DFT results

interstitial nitrogen just below the tantalum (110) surface (most stable subsurface site at depths of 2.15 to 4.3 Å, 1.6 N per nm²) was studied in RPBE on rescaled rev-vdW-DF2 geometries (remark: the same calculation in rev-vdW-DF2 missed its lab check on pure metals), where its energy of absorption per N atom from NH3 gas with release of 3/2 H2 gas (negative if exothermic) equals -1.31 eV and its energy with respect to surface-adsorbed N equals 0.42 eV. Within rev-vdW-DF2//r2SCAN+rVV10, the reaction O(surface) + F2(g) → 2 F(surface) + 1/2 O2(g) on (101) surface of α-cristobalite SiO2 at an initial F coverage of 4.9 nm⁻², after substitution of 2 F for each of 2.5 O atoms per nm² (cell area 1.63 nm²) (remark: not checked against measurements) is found to have an average ΔE of reaction over the coverage range from zero to the present coverage of -3.78 eV. Within harmonic transition-state theory on r2SCAN+rVV10//rev-vdW-DF2, the reaction NH3* + Cl* → NH2* + HCl* on Ni/Si-terminated NiSi(111) (remark: the same calculation in rev-vdW-DF2 missed its lab check on barriers) is found to have a log10 of the forward reaction rate per site in s⁻¹ at unit coverages and 200 °C of -1.6, a log10 of the forward reaction rate per site in s⁻¹ at unit coverages and 300 °C of 1.2, a log10 of the forward reaction rate per site in s⁻¹ at unit coverages and 400 °C of 3.2 and a log10 of the reverse rate constant in s⁻¹ at 300 °C, per site at unit coverages of 12.3. O interstitial in an amorphous In-Zn mixed oxide (In:Zn = 5:1 by moles of metal) (charge -2, as an oxide ion, with O bonded to In at 2.13 Å, In at 2.14 Å, In at 2.16 Å, In at 2.19 Å) was studied in DFT-r2SCAN (remark: a learned potential made the glass), where its ω_max of the defect (harmonic, host fixed) equals 562 cm⁻¹ and its Bader charge of that O equals -1.32 e. Within DFT-r2SCAN, a Mn interstitial (Mn_i) in zincblende Si0.5Ge0.5 [F-43m] (atomically ordered alloy, net magnetization 4 μB/cell (q = +1), 3 μB/cell (q = 0)) (remark: the spin is unsure; this method missed its lab check) is found to have a donor level (0/+) above Ev of 0.50 eV and a donor level (0/+) below Ec of 0.27 eV. Within optB88-vdW//rev-vdW-DF2, the reaction CH2* → CH* + H* on Si-terminated TaSi2(10-12) (remark: not checked against measurements; the surface itself rearranges) is found to have a ΔE_rxn (species adsorbed separately) of -0.14 eV. Within r2SCAN-D4//ωB97X-D3(BJ), the gas-phase ion-pair formation e⁻ + GeF4(NMe3) → GeF3(NMe3)⁺ + F⁻ + e⁻ (remark: not checked against measurements) is found to have a thermodynamic threshold energy at 0 K of 8.34 eV. Within optB88-vdW//rev-vdW-DF2, the splitting of CHCHCHCCH* into CHCHCH* and CHC* on the NiSi2(111) surface with silicon as the outermost layer (remark: not checked against measurements) is found to have a ΔE_rxn (species adsorbed separately) of 0.71 eV. Within r2SCAN+rVV10, perovskite-type SrSnO3 ((001) layer biaxially strained by -3%, I4/mcm space group) (remark: not checked against measurements) is found to have a computed Eg of 2.99 eV. Within rev-vdW-DF2, atomic Al adlayer on Cu(111) (A = 0.9 nm²) (remark: not checked against measurements; lies above a mixture of thinner and denser layers in rev-vdW-DF2) is found to have a mean energy of formation per adsorbate from Al(s) at 4.4 per nm² of -0.08 eV, a mean energy of formation per adsorbate from Al(s) at 6.7 per nm² of -0.22 eV, a mean energy of formation per adsorbate from Al(s) at 8.9 per nm² of -0.25 eV and a mean energy of formation per adsorbate from Al(s) at 11.1 per nm² of -0.34 eV. Within rev-vdW-DF2//r2SCAN+rVV10, adsorbed NH3 on a bare α-Al2O3 (1-102) surface (molecular adsorption, coverage 0.82 nm⁻²) is found to have a ΔE_ads (negative means binding) of -1.63 eV. Within harmonic transition-state theory on RPBE//rev-vdW-DF2, loss of one F atom from adsorbed SiH3F to the surface, forming SiH3* and F*, on Si-terminated NbSi2(10-12) is found to have a log10 of the forward rate constant in s⁻¹ at 200 °C of 6.3, a log10 of the forward rate constant in s⁻¹ at 300 °C of 7.4, a log10 of the forward rate constant in s⁻¹ at 400 °C of 8.2, a log10 of the reverse rate constant in s⁻¹ at 300 °C, per site at unit coverages of 6.9 and a log10 of the reactive sticking probability at 300 °C of -6.6. Within ωB97M-V//ωB97X-D3(BJ), the gas-phase dissociation Ni(CO)3(PMe3)⁺ → Ni(CO)2(PMe3) + CO⁺ (remark: not checked against measurements; the double hybrid and the other functionals disagree) is found to have a dissociation energy D_0 of 8.51 eV. Within DFT-r2SCAN, amorphous indium gallium zinc oxide (In:Ga:Zn = 3:2:1 in atomic ratio) with interstitial chlorine (charge -1, as a chloride ion, with Cl bonded to Zn at 2.29 Å, Ga at 2.57 Å) (remark: a learned potential made the glass) is found to have an ω_max of the defect (harmonic, host fixed) of 276 cm⁻¹ and a Bader charge of that Cl of -0.66 e. a W(110)/a-SiO2/W(110) stack with 1.8 × 10¹⁴ cm⁻² of additional O (interface index 1) was studied in DFT-r2SCAN (remark: one small model of the interface), where its interfacial W–O bond density between electrode and oxide equals 16.7 per nm², its average W-O bond length at the electrode/oxide interface, from electrode to oxide equals 2.20 Å, its interfacial W–Si bond density between electrode and oxide equals 3.5 per nm² and its average W-Si bond length at the electrode/oxide interface, from electrode to oxide equals 2.57 Å. gaseous GeF(OH) (name: fluoro(hydroxo)germanium) was studied in r2SCAN-D4//ωB97X-D3(BJ) (remark: not checked against measurements), where its vertical ionization potential equals 10.94 eV, its IP_ad equals 10.40 eV, its E(neutral) − E(anion) with both at the neutral equilibrium geometry equals 0.30 eV, its electron affinity (adiabatic) equals 0.50 eV and its VDE (anion) equals 0.66 eV.